DFT-HSE06 predicts that a Sc–F defect pair (Sc$_{\mathrm{Si}}$–F$_{\mathrm{i}}$) in 4H-SiC in P6$_{3}$mc (4H polytype, charge +1, spin 1/2, on the quasi-cubic site of Si, about Cs symmetry, nucleus: Sc with 1 F at 1.88 Å, 4 C at 2.06 to 2.20 Å and 3 Si at 2.60 Å, part of the defect, 2.17 Å from the atom with the most spin) (remark: transition-metal guests' couplings missed their lab check) has a smallest-magnitude principal value of the ⁴⁵Sc hyperfine tensor of -3.63 MHz, a principal ⁴⁵Sc hyperfine coupling constant (second largest in magnitude) of 5.32 MHz, a largest-magnitude principal ⁴⁵Sc HFCC of 85.0 MHz and a core-polarisation contribution to A$_{iso}$(⁴⁵Sc) of -14.0 MHz.